Computed values

| compound | functional | remark | result |
|---|---|---|---|
| isolated Os atom adsorbed on the basal plane of single-layer 1T-PtSe2 | r²SCAN+rVV10 | this method missed its lab check on barriers; the adatom is metastable, as it's lower once it enters or rearranges the surface; it may sink or react before it hops; may depend on the cell and k-mesh; functionals disagree on its spin | surface migration energy by the hopping mechanism, easiest direction 1.147 eV |
| Co monomer on Ni(100) | r²SCAN+rVV10 | this method missed its lab check on barriers | surface migration energy by the hopping mechanism, easiest direction 0.741 eV; energy barrier for the exchange mechanism with a surface atom 1.212 eV |
| Ti/ML-MoS2 (single adatom) at 1.5% biaxial tension | PBEsol | the same calculation in r2SCAN+rVV10 missed its lab check on barriers; the adatom is metastable, as it's lower once it enters or rearranges the surface; it may sink or react before it hops; assumes that the spin changes freely along the path; functionals disagree on its spin | surface migration energy by the hopping mechanism, easiest direction 0.708 eV |
| isolated Co adatom on strained Cu(110) (in-plane εxx = εyy = −1.5%) | r²SCAN+rVV10 | not checked against measurements | surface migration energy by the hopping mechanism, easiest direction 0.306 eV; activation energy for adatom hopping in the second easiest direction 1.437 eV; energy barrier for the exchange mechanism with a surface atom 0.333 eV |
| single molybdenum adatom on molybdenum (110) with bismuth on a quarter of the top-layer lattice sites | RPBE | not checked against measurements; the adatom is metastable, as it's lower once it enters or rearranges the surface; it may sink or react before it hops; the adatom is partly embedded, or the surface buckles under it; the added element's arrangement is assumed | surface migration energy by the hopping mechanism, easiest direction 1.308 eV |
| single Mn atom adsorbed on clean RuAl(110) | r²SCAN+rVV10 | this method missed its lab check on barriers; the program warned about an electronic state; the slab's magnetism may be an artefact | surface migration energy by the hopping mechanism, easiest direction 0.585 eV |
| lone Cu adatom on the Mn-alloyed Ta(110) surface, with Mn in 25% of top-layer sites | RPBE | not checked against measurements; the clean slab's structure differs between functionals; the added element's arrangement is assumed | surface migration energy by the hopping mechanism, easiest direction 0.495 eV; energy barrier for the exchange mechanism with a surface atom 1.082 eV |
| single Ga atom adsorbed on clean InAs(110) | rev-vdW-DF2 | the same calculation in r2SCAN+rVV10 missed its lab check on barriers | surface migration energy by the hopping mechanism, easiest direction 0.204 eV; activation energy for adatom hopping in the second easiest direction 0.479 eV |
| isolated Mo adatom on strained Pt(111) (in-plane εxx = εyy = −1.5%) | RPBE | not checked against measurements | surface migration energy by the hopping mechanism, easiest direction 0.274 eV |
| single Pb atom adsorbed on monolayer WS2 | rev-vdW-DF2 | the same calculation in r2SCAN+rVV10 missed its lab check on barriers | surface migration energy by the hopping mechanism, easiest direction 0.227 eV |
| a single Au adatom on bare InP(110) | HSE06//r²SCAN+rVV10 | the same calculation in r2SCAN+rVV10 missed its lab check on barriers | surface migration energy by the hopping mechanism, easiest direction 0.210 eV; activation energy for adatom hopping in the second easiest direction 0.792 eV |
| Nb monomer on W(211) | PBEsol | the same calculation in r2SCAN+rVV10 missed its lab check on barriers | surface migration energy by the hopping mechanism, easiest direction 0.659 eV; activation energy for adatom hopping in the second easiest direction 3.055 eV; energy barrier for the exchange mechanism with a surface atom 1.983 eV |